GGA-PBEsol predicts that ordered Ta1.5Nb1.5W2Mo2 [#38] (Amm2 ordered phase, 67% dissimilar pairs) has a lowest optical phonon at the zone centre (negative if imaginary) of 57.09 cm⁻¹.
GGA-PBEsol gives Al3Te2Se2 [#12] (under biaxial strain of +1.5% in the (100) plane) a theoretical band gap of 0.00 eV.